Computed values

With r²SCAN, we obtain for Sn₄PtPd₂ (No. 12) a Pd–neighbour distance averaged over the 8 closest atoms of 2.806 Å and a Pt–neighbour distance averaged over the 8 closest atoms of 2.780 Å. With r²SCAN, we obtain for Zn₃PdNi₂Sc₆ (No. 65) a Pd–neighbour distance averaged over the 8 closest atoms of 2.804 Å.